Compound	System	Theory	net magnetization [μ_B/atom]
NiPdMn$_{2}$	(110)-cut slab, about 8 Å thick, orientation given in the ordered crystal's axes, with cobalt in place of the outermost manganese	r²SCAN	1.73